a mean-field microkinetic model on r2SCAN+rVV10//rev-vdW-DF2 (worse than guessing on published processes) gives thermal ALD of iridium on Ir(111) with IrH(CO)₄ as the precursor, followed by O₂ and then NH₃ (doses: 10 Pa for 2 s then 100 Pa for 10 s then 100 Pa for 10 s, with 5 s purges) (remark: this model missed its lab check; the model has no sink for the precursor's carbon, so any that stays limits growth; no sign that the precursor is stable) an atomic layer deposition window, upper temperature (scanned 50–400 °C) of 100 °C.

a mean-field microkinetic model on rev-vdW-DF2 (worse than guessing on published processes) predicts that thermal ALD of RhAl on Al/Rh-terminated RhAl(110) from RhCp(CO)2, then AlI3, then H2 (doses: 10 Pa for 2 s then 100 Pa for 10 s then 100 Pa for 10 s, with 5 s purges) (remark: this model missed its lab check; the model has no sink for the precursor's carbon, so any that stays limits growth; no sign that the precursor is stable; the precursor may go on decomposing, so the real window may end far lower; the film may be impure; by-products leave only because the model's crowding weakens their binding) has an atomic layer deposition window, upper temperature (scanned 50–400 °C) of 400 °C.

a mean-field microkinetic model on optB88-vdW//rev-vdW-DF2 (worse than guessing on published processes) gives thermal atomic layer deposition of Rh on the (111) face of rhodium from (η5-cyclopentadienyl)bis(η2-ethene)rhodium and then NH₃ (doses: 10 Pa for 2 s then 100 Pa for 10 s, with 5 s purges) (remark: this model missed its lab check; the model has no sink for the precursor's carbon, so any that stays limits growth; no sign that the precursor is stable) an atomic layer deposition window, upper temperature (scanned 50–400 °C) of 400 °C.

a mean-field microkinetic model on optB88-vdW//rev-vdW-DF2 (worse than guessing on published processes) predicts that thermal ALD of Ru on Ru(10-15) from Ru(acac)2(CO)2, then N2H4 (doses: 10 Pa for 2 s then 100 Pa for 10 s, with 5 s purges, acac: acetylacetonate) (remark: this model missed its lab check; every site acts as a step edge in the model; the precursor already loosens a ligand as it lands; the model has no sink for the precursor's carbon, so any that stays limits growth; no sign that the precursor is stable) has an atomic layer deposition window, upper temperature (scanned 50–400 °C) of 400 °C.